* Co4Fe8V3O18(PO4)3 (space group C2), transition: Néel: HSE06 fit to orders mean-field Néel temperature by the fit to orders in HSE06 487 K, Curie-Weiss temperature by the fit to orders in HSE06 -180 K, magnon bandwidth by the fit to orders in HSE06 88 meV, magnon speed by the fit to orders in HSE06 15.4 km/s
* V3O4 (space group I41md), transition: Néel: HSE06 fit to orders mean-field Néel temperature by the fit to orders in HSE06 686 K, Curie-Weiss temperature by the fit to orders in HSE06 -205 K, magnon bandwidth by the fit to orders in HSE06 201 meV, magnon speed by the fit to orders in HSE06 9.9 km/s
* Nb2VS4 (space group Pmma), transition: Néel: HSE06 fit to orders mean-field Néel temperature by the fit to orders in HSE06 726 K, Curie-Weiss temperature by the fit to orders in HSE06 -576 K, magnon bandwidth by the fit to orders in HSE06 139 meV, magnon speed by the fit to orders in HSE06 56.9 km/s
* YCu2O4 (space group C2/c), transition: Néel: HSE06 fit to orders (remark: from a doubtful fit) mean-field Néel temperature by the fit to orders in HSE06 16 K, Curie-Weiss temperature by the fit to orders in HSE06 4 K, magnon bandwidth by the fit to orders in HSE06 13 meV, magnon speed by the fit to orders in HSE06 3.1 km/s